Computed values

Zr2CuSi4 [Cmcm] by r2SCAN meta-GGA → ΔH_f -0.60 eV atom⁻¹
Ca2CuIn3 [Cm] by r2SCAN meta-GGA → ΔH_f -0.46 eV atom⁻¹
double perovskite Ca2CoTaO6 by r²SCAN+U → ΔH_f -2.87 eV atom⁻¹
rhombohedral ordered Hg0.5Zn0.5S [R3m] by HSE06 hybrid DFT → ΔH_f -0.58 eV atom⁻¹
tetragonal Pd3Zn5 [P4/mmm] by r2SCAN meta-GGA → ΔH_f -0.44 eV atom⁻¹
K6Si10O23 [Amm2] by r2SCAN meta-GGA → ΔH_f -2.82 eV atom⁻¹
Al3Si [Pm-3m] by r2SCAN meta-GGA → ΔH_f 0.15 eV atom⁻¹
monoclinic La3Ge2Cl [C2/m] by r2SCAN meta-GGA → ΔH_f -1.40 eV atom⁻¹
tetragonal Nb5W3 [P4/mmm] by r2SCAN meta-GGA → ΔH_f -0.03 eV atom⁻¹
orthorhombic strontium metavanadate [Pbcn] by r2SCAN meta-GGA → ΔH_f -2.80 eV atom⁻¹
K2AsTe3 [P21/c] by r²SCAN+rVV10 → ΔH_f -0.67 eV atom⁻¹
rhombohedral RaMg2Sb2O8 [R-3] by r2SCAN meta-GGA → ΔH_f -2.18 eV atom⁻¹